Density: theory against experiment

### BiI3-type ErI3
| source | value | notes |
|---|---|---|
| optB86b-vdW | 5.57 g/cm³ | calculated |
| rev-vdW-DF2 | 5.55 g/cm³ | calculated |
| r2SCAN+rVV10 | 5.48 g/cm³ | calculated |
| measured | 5.5 g/cm³ | hexagonal, 298 K |

### Na3ZnB5O10 (P21/c)
| source | value | notes |
|---|---|---|
| r²SCAN | 2.72 g/cm³ | calculated |
| measured | 2.668 g/cm³ | calculated from X-ray cell, X-ray diffraction |

### USiS (P4/nmm)
| source | value | notes |
|---|---|---|
| GGA-PBEsol | 9.18 g/cm³ | calculated |
| r²SCAN | 8.14 g/cm³ | calculated |
| measured | 8.42 g/cm³ | tetragonal, calculated from X-ray cell |

### AlB2-type NbB2 (P6/mmm)
| source | value | notes |
|---|---|---|
| r2SCAN+rVV10 | 6.89 g/cm³ | calculated |
| GGA-PBE | 6.838 g/cm³ | calculated |
| DFT-LDA | 7.09 g/cm³ | calculated |
| GGA-PBEsol | 6.971 g/cm³ | calculated |
| r²SCAN | 6.87 g/cm³ | calculated |
| measured | 6.8 g/cm³ | hexagonal, 298 K |